{"formula": "ordered Cd0.2Hg0.8S", "sg": "I-4", "xc": "GGA-PBEsol", "average volume per atom [Å³/atom]": 25.2}
{"formula": "Zr4N (zirconium nitride)", "sg": "Pm-3m", "xc": "LAK", "average volume per atom [Å³/atom]": 19.9}
{"formula": "Ta2NbV3AsP5", "sg": "Cm", "xc": "HSE", "theoretical bandgap energy [eV]": 0.00}
{"formula": "Hf2TiSSe5", "sg": "Cm", "xc": "r2SCAN+D3(BJ)-ATM", "average volume per atom [Å³/atom]": 23.9}
{"formula": "Sc3Rh3Fe2CoCd3", "sg": "Imm2", "xc": "optB86b-vdW", "magnetic moment per atom [μB/atom]": 0.32}
{"formula": "In2Ga3As4P", "sg": "I-4m2", "xc": "r²SCAN", "formation energy [eV atom⁻¹]": -0.41}
{"formula": "CrB-type nickel monoboride", "case": "-4.5% uniaxial strain along [010], other dimensions held", "xc": "HISS", "remark": "without LO-TO splitting", "top zone-centre optical mode [cm⁻¹]": 857}
{"formula": "NiAg2SnTe4", "sg": "I-42m", "xc": "r²SCAN", "formation energy [eV atom⁻¹]": -0.11}